First-principles data

* Hg1 S2 Tb4 in Cmcm: r2SCAN bulk modulus 80 GPa
* La1 S5 Se1 in P1: derived from HSE06, and from the study of self-trapping (r²SCAN+rVV10, with the carrier's self-interaction removed), with any spin-orbit correction calculated band gap, with any spin-orbit shift, less the depth of the self-trapped hole's level 0.62 eV
* Ag2ZnGeSe4 in I-4, (100) surface: r²SCAN+rVV10 surface energy 0.56 J/m2
* Ag1 Hf4 Pd1(0 0 1) surface in P4/mmm: BEEF-vdW, on RPBE's structures adsorption energy of O by BEEF-vdW -2.84 eV, adsorption energy of OOH by BEEF-vdW 3.86 eV, adsorption energy of O less that of OOH by BEEF-vdW -6.70 eV
* Al1 N3 Si1 Sr1 in Pmc21: r²SCAN+U, at the excited state's structure depth of Ce³⁺'s 5d level below the conduction band 1.55 eV
* Hf1 N4 Ti3(2 0 1) surface in Cmmm: the study of adsorption in HSE06+D4 (starting from r²SCAN's structures) adsorption energy of H by HSE06+D4 -0.41 eV, adsorption energy of OH by HSE06+D4 -1.862 eV, adsorption energy of H less that of OH by HSE06+D4 1.45 eV
* WMoNiP3 in C2/m, (100) surface: r2SCAN (remark: on the Ni4P side of (100), S next to Ni and P, H to P) energy of H2S's fragments side by side in r2SCAN -1.23 eV
* Bi1 Ca1 Se4 Y1 in P2/m: r²SCAN+rVV10 bulk modulus 45 GPa
* Er1 Li1 O2 in P21/c: r2SCAN density 6.88 g/cm³, energy above competing phases 12 meV/atom
* N1 Nb1 Sc2 in Immm: r2SCAN volume 17.0 Å³/atom
* Au1 Sc1 in Pm-3m: r2SCAN density 10.38 g/cm³, cohesive energy 4.56 eV/atom, states at Fermi level 0.587 per eV per atom
* S2 Sc1 Y1(10-14) surface in R-3m: r2SCAN surface energy 0.62 J/m2
* AlSn7O16 in Immm: r²SCANh density 6.62 g/cm³, energy above competing phases 85 meV/atom
* Cl1 Cs16 F15 in Fm-3m: r2SCAN magnetic moment 0.00 μB/atom
* Cd1 N2 W1 in P63/mmc: HSE06 calculated band gap 0.00 eV
* Hf1 N6 Zr5 in C2/m: r2SCAN bulk modulus 266 GPa